DFT results

Compound & System & Theory & Remark & Result \\
\hline
wurtzite CoO(0001) with 5.7 bridging OH per nm² (a model of cobalt's native oxide) & reaction Ru(PhEt)(Et-chd) → Ru(PhEt)* + Et-chd (Ru(PhEt)(Et-chd) = (1-ethyl-1,4-cyclohexadiene)(ethylbenzene)ruthenium), 1.40 nm² cell, gas at 10 Pa & transition-state theory on HSE06-D3(BJ)//r2SCAN+rVV10 & r2SCAN+rVV10 missed its lab check on sticking probabilities; a lower path may exist & log10 of the reverse rate constant in s⁻¹ at 250 °C 7.7; log10 of the reaction probability at 250 °C -9.9 \\
β-Si3N4(0001) with 6.0 OH and 6.0 NH per nm², carrying the product of O-H* + Ru(cymene)(chd) → O-Ru(cymene)(chd·H)* & reaction Ru(cymene)(chd·H)* + H2 → RuH(cymene)* + chd·H2, surface cell area 1.50 nm², p = 10 Pa & transition-state theory on r2SCAN+rVV10 & not checked against measurements; a lower path may exist; the saddle may be that of another motion; the slab has a lower form & log10 of net reaction events per site per second at 150 °C, disregarding competing reactions -2.5; log10 of net reaction events per site per second at 250 °C, disregarding competing reactions -1.0; log10 of net reaction events per site per second at 350 °C, disregarding competing reactions 0.0; log10 of net reaction events per site per second at 450 °C, disregarding competing reactions 0.7 \\